compound	space group	method	intraband plasma frequency [eV]	rms band velocity at the Fermi level [×10⁵ m/s]	ρ0 × λ [×10⁻¹⁶ Ω m²]	minimum plasma frequency [eV]	largest principal plasma frequency [eV]	resistivity scaling figure of merit ρλ for the best axis [×10⁻¹⁶ Ω m²]
tetragonal TiNiIrGa	I-4m2	r²SCAN	1.88	3.27	50.0	1.57	2.39	31.4
orthorhombic V12RhPt3	Pmmm	r²SCAN	2.61	1.81	14.9	2.27	2.86	12.6
tetragonal NiMn2N2	I4/mmm	r²SCAN	2.56	3.40	29.4	1.14	3.03	21.8
rhombohedral YPt8Ag3	R3m	r²SCAN	4.56	5.05	13.0	4.29	4.69	12.4
rhombohedral Ti2MnCo9	R3m	r²SCAN	2.89	2.58	19.4	2.42	3.10	17.1
monoclinic Mg8In2Sb	C2/m	r²SCAN	5.97	8.76	12.8	5.60	6.15	12.2
trigonal Ti3Pd4Sn2	P-3m1	r²SCAN	2.53	3.12	25.2	1.83	2.82	20.9
Hf2Pt9Al	P4/mmm	r²SCAN	2.80	3.81	27.0	2.41	2.98	24.3